First-principles data

Al(CH3) adsorbed on Al-terminated RuAl(100)
functional: optB88-vdW//rev-vdW-DF2
remark: the same calculation in rev-vdW-DF2 missed its lab check
formation energy (against Al(s), CH4(g) and H2(g)): 0.99 eV